Simulation summary

formula  space group  system  functional  remark  calculated energy gap [eV]  experimental value
Zr2CoCu  Pm  +1.5% uniaxial strain along [001]  PBE  -  0.00  -
aluminum vanadium arsenide Al₃V₃As₈  P6̄  -  PBEsol  -  0.00  -
CdZn₃SSe₃  R3m  -  GW (G0W0 from PBE)  -  2.18  -
magnesium zinc tin oxide Mg₃ZnSn₂O₈  R3̄m  +1.6% uniaxial strain along [0001]  PBE  -  1.35  -
Na2SeO  P63mc  -  PBE  -  0.00  -
ε-FeSi  P2₁3  -0.8% biaxial strain in the (001) plane  HSEsol  doubtful: the k-points may have missed a band edge, or a crossing of bands  1.42  unstrained FeSi (B20, P213): band gap 0.05 eV (at low temperature, approximate)
Cd₅ZnS₅Se  P2  -3% uniaxial strain along [001]  r²SCAN  -  1.51  -
alpha-quartz SiO₂  P3₁21  -  HSE06@PBE  -  7.69  band gap 8.9 eV (α-quartz)
Ta₄C₃N  Fmm2  -  r2SCAN+rVV10  -  0.00  -
GaB₂As₃  Imm2  +1% biaxial strain in the (001) plane  PBE  -  0.51  -
antifluorite Li₂O  -  +3.6% biaxial strain in the (110) plane  HSE06+D3(BJ)  -  6.41  unstrained Li2O (Fm-3m): band gap 8.0 eV (single crystal)
lanthanum aluminum ruthenium selenide La₂AlRuSe₆  P4/mmm  -  LDA  -  0.00  -
La-Mn-Zn compound LaMnZn₂  P4/mmm  -  LDA  -  0.00  -
ZrTa2WC4  Cmmm  +2% biaxial strain in the (010) plane  WC  -  0.00  -
Sr3Zr2PbO9  P4/mmm  -  PBE  -  1.11  -
2H-WS₂  P6₃/mmc  -  rev-vdW-DF2  -  0.96  band gap 1.3 eV (approximate)
LaYO3  P3m1  +1.2% biaxial strain in the (0001) plane  PBE  -  3.96  -
niobium titanium molybdenum nitride NbTiMoN₃  Amm2  -0.8% biaxial strain in the (001) plane  optB88-vdW  -  0.00  -
thallium lead bromide TlPbBr₃  Pm3̄m  -  GW (G0W0 from PBE)  -  2.27  -
SrBaHfTiO6  P4/mmm  on the lattice of SrBaHfZrO6  PBEsol  -  1.60  -
rock-salt CsF  Fm3̄m  +3% biaxial strain in the (001) plane  r²SCAN  -  5.89  unstrained CsF (rocksalt, Fm-3m): band gap 9.9 eV
Zn2SSe  P3m1  -  mBJ  doubtful: the pseudopotential, basis or grid may have caused an error  3.01  -
wurtzite GaN  P63mc  +2% uniaxial strain along [0001], other dimensions held  HSE06@PBE  -  2.96  unstrained GaN (P63mc): band gap 3.4 eV (bulk)
Al3P2As  P-3m1  +3% biaxial strain in the (0001) plane, other dimensions held  PBEsol  -  0.00  -